Calculated properties

According to rev-vdW-DF2, RhI2/RhSi(011) (MnP-type, Si-terminated, axes b < a < c) has a minimum adsorbate–surface Rh–Si distance of 2.22 Å, a shortest adsorbate-surface Rh-Rh bond length of 2.70 Å, a minimum adsorbate–surface I–Rh distance of 2.84 Å and a longest Rh-I bond length in the adsorbate of 2.64 Å.